First-principles data

r2SCAN+rVV10 predicts that monoclinic CaGe3Se4 [No. 6] has an incompressibility of 40 GPa.

r2SCAN meta-GGA gives MnFe3Al4 [I4/mmm] an incompressibility of 117 GPa.

r2SCAN+U predicts that jimboite (manganese orthoborate) has an incompressibility of 133 GPa.

r2SCAN meta-GGA predicts that LiInSe2 [Pna21] has an incompressibility of 33 GPa.